Crystal	Case	Method	Remark	Result
bare GaAs(110)	Ta atom (bonded to 5 N, and to As of the surface) of intact adsorbed Ta(NMe2)5, coverage 0.74 per nm²	r2SCAN+rVV10	-	shortest bond length Ta-N 1.99 Å; longest bond length Ta-N 2.38 Å; bond length Ta-As (to the surface) 2.99 Å; height above the adsorbate-free surface's top heavy atom 2.8 Å
bare θ-TaN(0001), ending in Ta	surface Ta atom (bonded to 3 N, and to C of the adsorbate; level with the adsorbate-free surface's top heavy atom) beside reacted HCOOH (split into CH2O (on Ta) and O (on Ta)), 1.12 nm⁻² coverage	r2SCAN+rVV10	the surface is metastable, as it has a lower form; other products may be lower	shortest bond length Ta-N 2.23 Å; longest bond length Ta-N 2.26 Å; bond length Ta-C (to the adsorbate) 2.18 Å